Simulation summary

| crystal | case | functional | remark | result |
|---|---|---|---|---|
| a free-standing (110) film of 16 cation layers cut from monoclinic (P21/c) HfO2 | bare | r²SCAN+rVV10 | not checked against measurements | distance between cation planes 1 and 2, counting inward from the surface (average of top and bottom faces) 1.259 Å; distance between cation planes 2 and 3, counting inward from the surface (average of top and bottom faces) 2.249 Å; distance between cation planes 3 and 4, counting inward from the surface (average of top and bottom faces) 1.440 Å; distance between cation planes 4 and 5, counting inward from the surface (average of top and bottom faces) 2.132 Å; distance between cation planes 5 and 6, counting inward from the surface (average of top and bottom faces) 1.491 Å; distance between cation planes 6 and 7, counting inward from the surface (average of top and bottom faces) 2.108 Å |
| a free-standing (001) film of 6 cation layers cut from monoclinic (P21/c) Hf0.5Zr0.5O2 | Hf and Zr in alternate planes, with 1 HCl taken up on each face per 27 Å² cell | r²SCAN+rVV10 | not checked against measurements; sensitive to the arrangement of H | d_1,2 (cation layers numbered from the higher-E_vac surface) 2.560 Å; d_2,3 (cation layers numbered from the higher-E_vac surface) 2.592 Å; d_3,4 (cation layers numbered from the higher-E_vac surface) 2.591 Å; d_4,5 (cation layers numbered from the higher-E_vac surface) 2.592 Å; d_5,6 (cation layers numbered from the higher-E_vac surface) 2.563 Å |
| unsupported (110) nanosheet comprising 8 cationic layers of orthorhombic Pca21-ZrO2 | polar axis along c, 2 O per surface replaced by 2 F each, per 37 Å² cell | r²SCAN+rVV10 | not checked against measurements | distance between cation planes 1 and 2, counting inward from the surface (average of top and bottom faces) 1.664 Å; distance between cation planes 2 and 3, counting inward from the surface (average of top and bottom faces) 2.019 Å; distance between cation planes 3 and 4, counting inward from the surface (average of top and bottom faces) 1.643 Å; distance between cation planes 4 and 5, counting inward from the surface (average of top and bottom faces) 2.028 Å |